First-principles data

## zinc sulfide (P3m1, no. 156), point defect Bi_S (site 7 of 8), 1 out of 24
DD-RSH-CAM results
calculated HOMO-LUMO gap: 0.000 eV

## Sn2Ge5Si9 (P1), neutral Si vacancy (site 2 of 9), 32-atom cell
HSE06 results
calculated HOMO-LUMO gap: 0.000 eV

## Ge5 Ru3 Y2 (C2/c, no. 15), point defect In_Ge (4-fold site), 1 out of 20
HSE06 results
calculated HOMO-LUMO gap: 0.000 eV

## SnGe5Si2 (Amm2), As substituting for Si, 1 in 8
HSE06 results
calculated HOMO-LUMO gap: 0.000 eV